Calculated properties

amorphous InGaZnO_x (In/Ga/Zn molar ratio 4/1/1), O atom (neighbours In at 2.04 Å (which has 5 O), In at 2.08 Å (5 O), In at 2.11 Å (5 O)), quenched sample no. 2, free of defects, convolved with a 1 eV broadening function, energies calibrated on the observed peak of ZnO
functional: LAK with a full core hole on r2SCAN geometries
remark: not checked against measurements; a learned potential made the glass
peak cross-section of the O K-edge absorption (1st of 4 peaks): 0.84 Mb
peak cross-section of the O K-edge absorption (2nd of 4 peaks): 0.82 Mb
peak cross-section of the O K-edge absorption (3rd of 4 peaks): 0.43 Mb
peak cross-section of the O K-edge absorption (4th of 4 peaks): 0.43 Mb

amorphous In-Ga-Zn oxide (In:Ga:Zn = 1:2:1), O atom (neighbours Ga at 1.81 Å (which has 4 O), Ga at 1.82 Å (4 O), Zn at 1.98 Å (4 O)), defect-free, quenched sample 4, 1 eV broadening, energy scale calibrated to ZnO's measured peak
functional: r2SCAN with a full core hole
remark: not checked against measurements; a learned potential made the glass
peak cross-section of the O K-edge absorption (1st of 2 peaks): 1.30 Mb
peak cross-section of the O K-edge absorption (2nd of 2 peaks): 0.61 Mb

glassy InGaZnO$_{4}$, O atom (neighbours Ga at 1.85 Å (which has 4 O), Zn at 1.94 Å (4 O), Ga at 1.95 Å (5 O)), quenched sample no. 8, free of defects, convolved with a 1 eV broadening function, energies calibrated on the observed peak of ZnO
functional: r2SCAN with a full core hole
remark: not checked against measurements; a learned potential made the glass
peak cross-section of the O K-edge absorption (the only peak): 1.23 Mb

amorphous In-Ga-O with In:Ga = 3:1, O atom (neighbours In at 2.14 Å (which has 6 O), In at 2.20 Å (5 O), In at 2.23 Å (5 O), In at 2.31 Å (5 O)), quenched sample no. 3, free of defects, convolved with a 1 eV broadening function, energies calibrated on the observed peak of ZnO
functional: r2SCAN with a full core hole
remark: not checked against measurements; a learned potential made the glass
peak cross-section of the O K-edge absorption (1st of 4 peaks): 1.23 Mb
peak cross-section of the O K-edge absorption (2nd of 4 peaks): 0.77 Mb
peak cross-section of the O K-edge absorption (3rd of 4 peaks): 0.55 Mb
peak cross-section of the O K-edge absorption (4th of 4 peaks): 0.32 Mb

amorphous In-Zn oxide (In:Zn = 1:1), O atom (neighbours In at 2.01 Å (which has 5 O), Zn at 2.08 Å (4 O), In at 2.12 Å (6 O), In at 2.38 Å (6 O)), defect-free, quenched sample 2, 1 eV broadening, energy scale calibrated to ZnO's measured peak
functional: r2SCAN with half a core hole
remark: not checked against measurements; a learned potential made the glass
peak cross-section of the O K-edge absorption (1st of 4 peaks): 0.99 Mb
peak cross-section of the O K-edge absorption (2nd of 4 peaks): 0.95 Mb
peak cross-section of the O K-edge absorption (3rd of 4 peaks): 0.93 Mb
peak cross-section of the O K-edge absorption (4th of 4 peaks): 0.39 Mb

amorphous InGaZnO_x (In/Ga/Zn molar ratio 2/1/2), mean spectrum of 8 random O atoms, quenched sample no. 2, free of defects, convolved with a 1 eV broadening function, energies calibrated on the observed peak of ZnO
functional: r2SCAN with half a core hole
remark: not checked against measurements; a learned potential made the glass
peak cross-section of the O K-edge absorption (1st of 3 peaks): 0.96 Mb
peak cross-section of the O K-edge absorption (2nd of 3 peaks): 0.98 Mb
peak cross-section of the O K-edge absorption (3rd of 3 peaks): 0.81 Mb

amorphous InGaZnO_x (In/Ga/Zn molar ratio 2/2/1), O atom (neighbours Ga at 1.87 Å (which has 5 O), Zn at 1.94 Å (4 O), In at 2.19 Å (6 O)), quenched sample no. 4, free of defects, convolved with a 1 eV broadening function, energies calibrated on the observed peak of ZnO
functional: r2SCAN with half a core hole
remark: not checked against measurements; a learned potential made the glass
peak cross-section of the O K-edge absorption (1st of 2 peaks): 0.89 Mb
peak cross-section of the O K-edge absorption (2nd of 2 peaks): 0.93 Mb

amorphous In-Zn-O with In:Zn = 1:3, O atom (neighbours Zn at 1.93 Å (which has 4 O), Zn at 1.98 Å (4 O), Zn at 2.05 Å (4 O), In at 2.22 Å (6 O); 2.14 Å from the defect) at an O vacancy (charge +2; the missing O was bonded to 3 In and 1 Zn; nearest metals Zn at 1.7 Å, In at 2.6 Å, In at 2.7 Å, In at 2.8 Å and Zn at 3.2 Å), 1 eV line broadening, absolute energy scale set by the measured peak of ZnO
functional: LAK with a full core hole on r2SCAN geometries
remark: not checked against measurements; a learned potential made the glass; includes a lasting rearrangement of the glass
peak cross-section of the O K-edge absorption (1st of 2 peaks): 0.90 Mb
peak cross-section of the O K-edge absorption (2nd of 2 peaks): 0.54 Mb

amorphous InGaZnO_x (In/Ga/Zn molar ratio 1/3/6), O atom (neighbours Zn at 1.86 Å (which has 4 O), Zn at 1.90 Å (5 O), Zn at 1.92 Å (4 O)), quenched sample no. 1, free of defects, convolved with a 1 eV broadening function, energies calibrated on the observed peak of ZnO
functional: r2SCAN with a full core hole
remark: not checked against measurements; a learned potential made the glass
peak cross-section of the O K-edge absorption (1st of 3 peaks): 0.92 Mb
peak cross-section of the O K-edge absorption (2nd of 3 peaks): 0.90 Mb
peak cross-section of the O K-edge absorption (3rd of 3 peaks): 0.49 Mb

amorphous InGaZnO_x (In/Ga/Zn molar ratio 4/2/3), mean spectrum of 32 random O atoms, pristine, broadened by 1 eV, energies aligned to the experimental peak of ZnO
functional: r2SCAN with half a core hole
remark: not checked against measurements; a learned potential made the glass
peak cross-section of the O K-edge absorption (the only peak): 0.89 Mb

amorphous InGaZnO_x (In/Ga/Zn molar ratio 10/1/1), mean spectrum of 32 random O atoms, pristine, broadened by 1 eV, energies aligned to the experimental peak of ZnO
functional: LAK with a full core hole on r2SCAN geometries
remark: not checked against measurements; a learned potential made the glass
peak cross-section of the O K-edge absorption (1st of 2 peaks): 0.87 Mb
peak cross-section of the O K-edge absorption (2nd of 2 peaks): 0.67 Mb

amorphous InGaZnO_x (In/Ga/Zn molar ratio 3/1/2), O atom (neighbours In at 2.03 Å (which has 5 O), In at 2.05 Å (6 O), In at 2.08 Å (6 O)), quenched sample no. 3, free of defects, convolved with a 1 eV broadening function, energies calibrated on the observed peak of ZnO
functional: r2SCAN with a full core hole
remark: not checked against measurements; a learned potential made the glass
peak cross-section of the O K-edge absorption (1st of 3 peaks): 1.11 Mb
peak cross-section of the O K-edge absorption (2nd of 3 peaks): 0.70 Mb
peak cross-section of the O K-edge absorption (3rd of 3 peaks): 0.37 Mb